Calculated properties

[rev-vdW-DF2] adsorbed SiCl2I2 on Co/Si-terminated CoSi2(110): shortest interfacial I–Co bond, adsorbate I to surface Co = 2.68 Å, longest chlorine-silicon bond length in the adsorbate = 2.05 Å, Si–I bond length in the adsorbate = 2.50 Å
[rev-vdW-DF2] SiH2I2 on Co/Si-terminated CoSi(100) in the presence of preadsorbed PF3 (4.3 × 10¹⁴ cm⁻²), 1.17 nm² surface supercell: shortest interfacial I–Co bond, adsorbate I to surface Co = 2.62 Å, longest iodine-silicon bond length in the adsorbate = 2.52 Å, Si–H bond length in the adsorbate = 1.48 Å
[rev-vdW-DF2] AlI3 on Al/Co-terminated CoAl(110) in the presence of preadsorbed CO (6.6 × 10¹⁴ cm⁻²), 0.91 nm² surface supercell: shortest interfacial I–Co bond, adsorbate I to surface Co = 2.61 Å, longest aluminum-iodine bond length in the adsorbate = 2.77 Å